dissociative electron ionisation of an isolated Si(SiH$_{3}$)Cl molecule giving neutral Si(SiH$_{3}$), Cl⁺ and 2 outgoing electrons was studied in B2GP-PLYP-D3(BJ)//ωB97X-D3(BJ) (remark: not checked against measurements), where its reaction threshold energy from thermochemistry at 0 K equals 17.14 eV. the gas-phase ion-pair formation e⁻ + MoO2(OH) → MoO(OH)⁺ + O⁻ + e⁻ was studied in ωB97M-V//ωB97X-D3(BJ) (remark: not checked against measurements; unsure, as CCSD(T) disagrees), where its reaction threshold energy from thermochemistry at 0 K equals 12.54 eV. Within PBE0-D3(BJ)//ωB97X-D3(BJ), the gas-phase dissociative ionization e⁻ + RhCp(CO)(NMe3) → Rh(CO)(NMe3)⁺ + Cp + 2 e⁻ (remark: not checked against measurements; a ground state's spin is unsure) is found to have a reaction threshold energy from thermochemistry at 0 K of 9.45 eV. the Ag(N$_{2}$) + Cl⁻ channel of DEA to gaseous AgCl(N$_{2}$) was studied in CCSD(T)//ωB97X-D3(BJ) (remark: not checked against measurements; a ligand is only loosely held, with no true bond), where its reaction threshold energy from thermochemistry at 0 K equals 0.15 eV. dissociative electron ionisation of isolated MoH(CO)$_{3}$ (products: MoH(CO)$_{2}$, CO⁺, 2 e⁻) was studied in PBE0-D3(BJ)//ωB97X-D3(BJ) (remark: not checked against measurements), where its reaction threshold energy from thermochemistry at 0 K equals 15.63 eV. the gas-phase dissociative ionization e⁻ + BH(PH3) → BH⁺ + PH3 + 2 e⁻ was studied in PBE0-D3(BJ)//ωB97X-D3(BJ) (remark: not checked against measurements), where its reaction threshold energy from thermochemistry at 0 K equals 10.91 eV. electron-attachment-induced OH loss from gas-phase Zr(OH)$_{4}$ giving Zr(OH)$_{3}$⁻ was studied in ωB97M-V//ωB97X-D3(BJ) (remark: not checked against measurements), where its reaction threshold energy from thermochemistry at 0 K equals 5.16 eV. Within PBE0-D3(BJ)//ωB97X-D3(BJ), the gas-phase dissociative electron attachment e⁻ + Sn(O)Me2 → SnMe2⁻ + O (remark: not checked against measurements) is found to have a reaction threshold energy from thermochemistry at 0 K of 2.76 eV. Within CCSD(T)//ωB97X-D3(BJ), the gas-phase dissociative ionization e⁻ + GaMe2(NMe2) → GaMe2⁺ + NMe2 + 2 e⁻ (remark: not checked against measurements) is found to have a reaction threshold energy from thermochemistry at 0 K of 9.53 eV. the gas-phase dissociative electron attachment e⁻ + GaMe(SH) → Ga(SH) + CH3⁻ was studied in CCSD(T)//ωB97X-D3(BJ) (remark: not checked against measurements), where its reaction threshold energy from thermochemistry at 0 K equals 1.06 eV. the gas-phase dissociative ionization e⁻ + Mg(OH)(OiPr) → Mg(OH) + OiPr⁺ (rearranged) + 2 e⁻ was studied in CCSD(T)//ωB97X-D3(BJ) (remark: not checked against measurements), where its reaction threshold energy from thermochemistry at 0 K equals 9.91 eV. the CF$_{3}$CF$_{2}$C(O)C(CF$_{3}$)$_{2}$ + F⁻ channel of DEA to gaseous C$_{6}$F$_{12}$O (parent molecule: perfluoro(2-methyl-3-pentanone)) was studied in PBE0-D3(BJ)//ωB97X-D3(BJ) (remark: not checked against measurements), where its reaction threshold energy from thermochemistry at 0 K equals 1.00 eV. Within CCSD(T)//ωB97X-D3(BJ), e + TiF(OH) → OH + TiF+ + 2e (dissociative ionization, gas phase) (remark: not checked against measurements) is found to have a reaction threshold energy from thermochemistry at 0 K of 12.37 eV. Within CCSD(T)//ωB97X-D3(BJ), the gas-phase electron-impact dissociative ionization TiH + e⁻ → H⁺ + Ti + 2e⁻ (remark: not checked against measurements; a ground state's spin is unsure) is found to have a reaction threshold energy from thermochemistry at 0 K of 15.71 eV. the gas-phase dissociative electron attachment e⁻ + AlMe2(NSi2H6) → AlMe2⁻ + NSi2H6 was studied in B2GP-PLYP-D3(BJ)//ωB97X-D3(BJ) (remark: not checked against measurements), where its reaction threshold energy from thermochemistry at 0 K equals 4.22 eV. the gas-phase electron-impact dissociative ionization e + GeFCl$_{2}$ → GeFCl⁺ + Cl + 2e was studied in B2GP-PLYP-D3(BJ)//ωB97X-D3(BJ) (remark: not checked against measurements), where its reaction threshold energy from thermochemistry at 0 K equals 12.46 eV. Within PBE0-D3(BJ)//ωB97X-D3(BJ), the gas-phase ion-pair formation e⁻ + InF3(py) → InF2(py)⁺ + F⁻ + e⁻ (py: pyridine) (remark: not checked against measurements) is found to have a reaction threshold energy from thermochemistry at 0 K of 8.30 eV. Cl⁻ formation from gaseous TiCl$_{4}$(OH$_{2}$) by electron-induced ion-pair dissociation, leaving TiCl$_{3}$(OH$_{2}$)⁺ was studied in ωB97M-V//ωB97X-D3(BJ) (remark: not checked against measurements), where its reaction threshold energy from thermochemistry at 0 K equals 7.23 eV. the gas-phase dissociative electron attachment e⁻ + SnEt3Cl → SnEt3⁻ + Cl was studied in r2SCAN-D4//ωB97X-D3(BJ) (remark: not checked against measurements), where its reaction threshold energy from thermochemistry at 0 K equals 2.67 eV. the gas-phase dissociative ionization e⁻ + FeI → Fe + I⁺ + 2 e⁻ was studied in B2GP-PLYP-D3(BJ)//ωB97X-D3(BJ) (remark: not checked against measurements; includes a large, rough spin-orbit shift; a ground state's spin is unsure), where its reaction threshold energy from thermochemistry at 0 K equals 12.38 eV. Within ωB97M-V//ωB97X-D3(BJ), the gas-phase ion-pair formation e⁻ + Ge(vinyl)2 → Ge(vinyl)⁺ + C2H3⁻ + e⁻ (remark: not checked against measurements) is found to have a reaction threshold energy from thermochemistry at 0 K of 9.26 eV. e + Fe(CO)(NO)$_{2}$ → CO + Fe(NO)$_{2}$+ + 2e (dissociative ionization, gas phase) was studied in ωB97M-V//ωB97X-D3(BJ) (remark: not checked against measurements; spin-contaminated), where its reaction threshold energy from thermochemistry at 0 K equals 8.88 eV. the gas-phase dissociative ionization e⁻ + ZnMePh → ZnPh⁺ + CH3 + 2 e⁻ was studied in r2SCAN-D4//ωB97X-D3(BJ) (remark: not checked against measurements), where its reaction threshold energy from thermochemistry at 0 K equals 10.11 eV. the gas-phase dissociative ionization e⁻ + SiMe3(CF3) → SiMe2(CF3) + CH3⁺ + 2 e⁻ was studied in B2GP-PLYP-D3(BJ)//ωB97X-D3(BJ) (remark: not checked against measurements), where its reaction threshold energy from thermochemistry at 0 K equals 13.70 eV. the gas-phase dissociative electron attachment e⁻ + BH(NH2)2 → B(NH2)2⁻ + H was studied in r2SCAN-D4//ωB97X-D3(BJ) (remark: not checked against measurements), where its reaction threshold energy from thermochemistry at 0 K equals 4.46 eV. Within B2GP-PLYP-D3(BJ)//ωB97X-D3(BJ), the gas-phase dissociative ionization e⁻ + RuCl2 → RuCl⁺ + Cl + 2 e⁻ (remark: not checked against measurements) is found to have a reaction threshold energy from thermochemistry at 0 K of 12.09 eV. Within CCSD(T)//ωB97X-D3(BJ), the gas-phase dissociative ionization e⁻ + ZrCpH → ZrH + Cp⁺ + 2 e⁻ (remark: not checked against measurements; a ground state's spin is unsure) is found to have a reaction threshold energy from thermochemistry at 0 K of 13.34 eV. Within B2GP-PLYP-D3(BJ)//ωB97X-D3(BJ), the gas-phase dissociative electron attachment e⁻ + GaCl3(SMe2) → GaCl2(SMe2) + Cl⁻ (remark: not checked against measurements) is found to have a reaction threshold energy from thermochemistry at 0 K of 0.90 eV. the gas-phase dissociative ionization e⁻ + BCl(OMe) → BCl⁺ + OCH3 + 2 e⁻ was studied in CCSD(T)//ωB97X-D3(BJ) (remark: not checked against measurements), where its reaction threshold energy from thermochemistry at 0 K equals 14.02 eV. the CN + H⁻ channel of DEA to gaseous HNC (parent molecule: hydrogen isocyanide) was studied in CCSD(T)//ωB97X-D3(BJ) (remark: not checked against measurements), where its reaction threshold energy from thermochemistry at 0 K equals 4.04 eV. Within B2GP-PLYP-D3(BJ)//ωB97X-D3(BJ), the gas-phase dissociative ionization e⁻ + Ru(dmbd)(CO) → Ru(dmbd)⁺ + CO + 2 e⁻ (dmbd: 2,3-dimethylbutadiene) (remark: not checked against measurements) is found to have a reaction threshold energy from thermochemistry at 0 K of 8.60 eV. Within ωB97M-V//ωB97X-D3(BJ), the gas-phase dissociative ionization e⁻ + NHtBu → (CH3)2CNH + CH3⁺ + 2 e⁻ (parent molecule: tert-butylaminyl radical) (remark: not checked against measurements) is found to have a reaction threshold energy from thermochemistry at 0 K of 10.32 eV.